First-principles data

r2SCAN run on a-Al2O3 with a Be3Co overlayer (remark: a learned potential made the glass; this method failed a lab check: effective work function on HfO₂) finished: effective work function = 3.726 eV